First-principles data

AuPdTi$_{4}$ (P4/mmm) / r²SCAN / DOS near E$_{F}$ (about ±0.4 eV): 0.682 states/eV per atom / G$_{H}$: 54.21 GPa / Hill-averaged Young's modulus: 144.9 GPa / elastic stiffness coefficient c$_{11}$: 229.2 GPa / elastic stiffness coefficient c$_{12}$: 90.05 GPa / elastic stiffness coefficient c$_{13}$: 134.4 GPa
Au$_{2}$Pd$_{9}$Pt (P4/mmm) / mTASK / DOS near E$_{F}$ (about ±0.4 eV): 1.367 states/eV per atom
LuB$_{2}$C$_{2}$ (P4/mbm) / SCAN / DOS near E$_{F}$ (about ±0.4 eV): 0.151 states/eV per atom
hR24-tungsten triboride / HSE06 / DOS near E$_{F}$ (about ±0.4 eV): 0.076 states/eV per atom
NbHf$_{4}$C$_{2}$N$_{3}$ (C2/m), neutral V$_{\mathrm{N}}$ (next to 4 Hf and 2 Nb), periodic cell with 30 atoms / PBEsol / DOS near E$_{F}$ (about ±0.4 eV): 0.301 states/eV per atom
AgGaAl5 (P4/mmm), Cd substituting for Ga, 1 in 4 / LDA / DOS near E$_{F}$ (about ±0.4 eV): 0.394 states/eV per atom
Cu$_{2}$MnO$_{5}$ (C2/m), neutral V$_{\mathrm{Cu}}$ (4-fold site), periodic cell with 32 atoms / r²SCAN / DOS near E$_{F}$ (about ±0.4 eV): 0.339 states/eV per atom / spin polarisation near the Fermi level: 10.23 % / total spin magnetic moment of the cell: 5.107 μ_B / max. atomic spin moment m$_{s}$: 0.668 μ_B
Co7Ni5 (Pmm2) / HSE06 / DOS near E$_{F}$ (about ±0.4 eV): 0.339 states/eV per atom / spin polarisation near the Fermi level: -29.19 % / max. atomic spin moment m$_{s}$: 2.105 μ_B
Zr2PtGa2 (P4/mbm) / PBEsol / DOS near E$_{F}$ (about ±0.4 eV): 0.439 states/eV per atom
Y$_{8}$As$_{3}$Te$_{4}$Se (R-3m), Lu$_{\mathrm{Y}}$ (next to 3 As and 3 Te), on 1 of 16 sublattice sites / PBEsol / DOS near E$_{F}$ (about ±0.4 eV): 0.383 states/eV per atom
GaZr$_{4}$Ge$_{7}$ (C2) / PBEsol / DOS near E$_{F}$ (about ±0.4 eV): 0.236 states/eV per atom
A15 CoV$_{3}$, As$_{\mathrm{V}}$, on 1 of 24 sublattice sites / HSE06 / DOS near E$_{F}$ (about ±0.4 eV): 0.548 states/eV per atom
FeTi$_{3}$ (Cmcm), neutral V$_{\mathrm{Ti}}$ (15-fold site), periodic cell with 24 atoms / r²SCAN / DOS near E$_{F}$ (about ±0.4 eV): 1.136 states/eV per atom
Au$_{3}$PdLa$_{2}$Ge$_{4}$ (C222) / mBEEF / DOS near E$_{F}$ (about ±0.4 eV): 0.390 states/eV per atom
Al$_{3}$GaCo$_{3}$ (R-3m), neutral Al$_{\mathrm{Ga}}$, periodic cell with 28 atoms / r²SCAN / DOS near E$_{F}$ (about ±0.4 eV): 0.400 states/eV per atom / spin polarisation near the Fermi level: 26.57 % / total spin magnetic moment of the cell: 4.198 μ_B / max. atomic spin moment m$_{s}$: 0.425 μ_B
MgLa12In3 (P4/mmm), Hf substituting for La (site 2 of 5), 4.17% Hf / r²SCAN (remark: doubtful: the cells may differ in a second way, such as a distortion that only some of them made, so their differences needn't come from the stated change) / DOS near E$_{F}$ (about ±0.4 eV): 1.154 states/eV per atom